Simulation summary

Crystal, Space group, System, Theory, Remark, Result
2H-WS2, "P6_3/mmc, No. 194", "neutral vacancy on the tungsten sublattice, simulation box of 24 atoms", hybrid DFT (HSE06), -, calculated HOMO-LUMO energy gap ΔEHL 0.123 eV
MgZrTiO5, "Amm2, No. 38", "nitrogen substituting for oxygen (next to 2 Mg and 2 Ti), 10% N substitution", LAK, -, calculated HOMO-LUMO energy gap ΔEHL 1.262 eV
PbS, "P6_3mc, No. 186", "antimony substituting for sulfur, 1 out of 18", hybrid DFT (HSE06), "doubtful: the step to a band edge, which was taken from another method's bands, may not hold here", calculated HOMO-LUMO energy gap ΔEHL 0.000 eV
WSeTe, "P-6m2, No. 187", "tantalum substituting for tungsten (next to 6 Te), 25% Ta substitution", hybrid DFT (HSE06), "doubtful: the moment doesn't fit the electron count, so bands are partly filled on this k-mesh", calculated HOMO-LUMO energy gap ΔEHL 0.000 eV; net spin magnetic moment per cell 0.680 Bohr magnetons; largest local spin magnetic moment μ_spin 0.201 Bohr magnetons
Bi3Sb3Te4Se2, "P3m1, No. 156", "neutral vacancy on the antimony sublattice (site 1 of 3), simulation box of 36 atoms", PBE+D3(BJ), -, calculated HOMO-LUMO energy gap ΔEHL 0.000 eV; calculated largest gap near EF 0.201 eV
In6P5As, "C222, No. 21", "neutral phosphorus self-interstitial, simulation box of 24 atoms", DFT (r2SCAN), -, calculated HOMO-LUMO energy gap ΔEHL 0.057 eV
CaNi2O4, C2/c, -, LAK, -, calculated HOMO-LUMO energy gap ΔEHL 0.855 eV
In3Al2GaN6, "Cm, No. 8", "neutral vacancy on the aluminum sublattice, simulation box of 36 atoms", hybrid DFT (HSE06), -, calculated HOMO-LUMO energy gap ΔEHL 0.311 eV; net spin magnetic moment per cell 3 Bohr magnetons; largest local spin magnetic moment μ_spin 0.553 Bohr magnetons
ordered In0.6Al0.4As, "R3m, No. 160", "neutral indium-on-aluminum antisite (site 1 of 2), simulation box of 40 atoms", DFT (LDA), -, calculated HOMO-LUMO energy gap ΔEHL 0.066 eV
ordered Sc0.75Al0.25N, "I4/mmm, No. 139", "neutral nitrogen self-interstitial, simulation box of 32 atoms", DFT (r2SCAN), "doubtful: a missing or small moment may come from starting with too little spin, or none", calculated HOMO-LUMO energy gap ΔEHL 0.000 eV
alpha-GeTe, "R3m, No. 160", "aluminum substituting for germanium, 1 out of 16", DFT (r2SCAN), -, calculated HOMO-LUMO energy gap ΔEHL 0.000 eV
Pt2SSe2Te, -, "indium substituting for platinum (next to 3 Se and 3 Te) in a sheet, 1 out of 8", DFT (LDA), -, calculated HOMO-LUMO energy gap ΔEHL 0.000 eV
trigonal Te, "P3_221, No. 154", -, PBE+D3, -, calculated HOMO-LUMO energy gap ΔEHL 0.129 eV
ordered Sn0.5Ge0.5Te, "Cm, No. 8", "aluminum substituting for tin, 1 out of 9", optB88-vdW, -, calculated HOMO-LUMO energy gap ΔEHL 0.000 eV
Ga4Al2P5N, "C2, No. 5", "germanium substituting for gallium (next to 1 N and 3 P), 12.5% Ge substitution", DFT (r2SCAN), -, calculated HOMO-LUMO energy gap ΔEHL 0.000 eV
Sc5InN6, "P-3m1, No. 164", "silicon substituting for nitrogen (site 3 of 3), 4.17% Si substitution", DFT-PBEsol, -, calculated HOMO-LUMO energy gap ΔEHL 0.000 eV
Pb2Bi2Te5, "P-3m1, No. 164", "neutral tellurium-on-bismuth antisite, simulation box of 36 atoms", DFT (LDA), -, calculated HOMO-LUMO energy gap ΔEHL 0.000 eV
BaSn2, P-3m1, "Cs substituting for Ba, 11.1% Cs", DFT-PBEsol, -, calculated HOMO-LUMO energy gap ΔEHL 0.000 eV
ordered W0.5Mo0.5S2, "P-6m2, No. 187", "antimony substituting for molybdenum, 1 out of 4", r2SCAN+D3(BJ), -, calculated HOMO-LUMO energy gap ΔEHL 0.000 eV
B1 CdS, -, -, DFT-PBEsol, -, calculated HOMO-LUMO energy gap ΔEHL 0.122 eV
2H-WSe2, -, "bismuth substituting for tungsten, 1 out of 8", PBE0, -, calculated HOMO-LUMO energy gap ΔEHL 0.000 eV
CaCdGeP2, "P6_3mc, No. 186", "gold substituting for cadmium, 1 out of 6", PBE+D3, -, calculated HOMO-LUMO energy gap ΔEHL 0.000 eV
SiO2, "P1, No. 1", "arsenic substituting for oxygen (site 3 of 8), 1 out of 16", hybrid DFT (HSE06), -, calculated HOMO-LUMO energy gap ΔEHL 2.621 eV; net spin magnetic moment per cell 1 Bohr magnetons; largest local spin magnetic moment μ_spin 0.419 Bohr magnetons
KAuF4, "I4/mcm, No. 140", "chlorine substituting for fluorine, 1 out of 16", HSE06@PBE, -, calculated HOMO-LUMO energy gap ΔEHL 3.825 eV
HfTe2, "Fd-3m, No. 227", -, HSE03, -, calculated HOMO-LUMO energy gap ΔEHL 0.000 eV
ordered In0.2Al0.8Sb, "Cm, No. 8", "titanium substituting for aluminum (site 3 of 4), 1 out of 12", DFT-PBEsol, -, calculated HOMO-LUMO energy gap ΔEHL 0.000 eV
NiGa2S4, -, "indium substituting for gallium in a sheet, 1 out of 8", DFT-PBE, not the ground state, calculated HOMO-LUMO energy gap ΔEHL 0.164 eV; calculated largest gap near EF 0.294 eV
tetragonal PbTiO3, -, "gallium substituting for lead, 25% Ga substitution", hybrid DFT (HSE06), -, calculated HOMO-LUMO energy gap ΔEHL 1.301 eV; net spin magnetic moment per cell 1 Bohr magnetons; largest local spin magnetic moment μ_spin 0.412 Bohr magnetons
K2SnGeSb2, "P3m1, No. 156", -, optB86b-vdW, -, calculated HOMO-LUMO energy gap ΔEHL 0.163 eV
HgZnSeTe, "P2, No. 3", -, DFT (LDA), -, calculated HOMO-LUMO energy gap ΔEHL 0.000 eV
Cd3S2Se, "P3m1, No. 156", "neutral vacancy on the selenium sublattice (site 1 of 2), simulation box of 36 atoms", DFT-PBE, doubtful, calculated HOMO-LUMO energy gap ΔEHL 0.998 eV
TiSnS3Se, "P3m1, No. 156", "neutral selenium-on-tin antisite, simulation box of 24 atoms", rev-vdW-DF2, -, calculated HOMO-LUMO energy gap ΔEHL 0.015 eV